DFT results

With rev-vdW-DF2, we obtain for SiF2I2 adsorbed on the Si-terminated HfSi(210) surface (b < c < a) (remark: this method missed its lab check; an adsorbate has partly split) an adsorption energy E_ads (negative = bound) of -2.07 eV and an E_f (vs. HF(g), SiH4(g), HI(g), H2(g)) of -5.83 eV. With optB88-vdW on rev-vdW-DF2 geometries, we obtain for an ordered monolayer of the thiol C11H22S (R-SH → RS* + ½ H2, R = undec-10-enyl) on bare Au(111) (3.92 molecules per nm², 2 per cell) (remark: this kind of calculation missed its lab check; without the metal adatoms that real thiolates bind; such changes were mostly too negative; noisy by about 0.05 eV; without the herringbone reconstruction) an overlayer-induced change in work function ΔW of -1.20 eV. Calculations on beryllium and zirconium co-doped zinc blende AlN, 25 at.% Be and 25 at.% Zr on the cation sublattice (stress-free, one quasi-random Al24Be12Zr12N48 cell) with HSE06 on r2SCAN+rVV10 geometries (remark: this method missed its lab check) yield a calculated band gap (counting any defect levels) of 2.99 eV. With PBEsol on r2SCAN geometries, we obtain for one additional Ca atom in an amorphous borosilicate network with four B atoms per 15 Si atoms (charge +1, Fermi level at mid-gap, mean over cells' lowest sites) (remark: not checked against measurements; the glass is a bond-switching model; charge or spin leaves the guest in some cells) a solution energy relative to bulk Ca of -0.51 eV and a solution energy relative to a free calcium atom of -2.61 eV.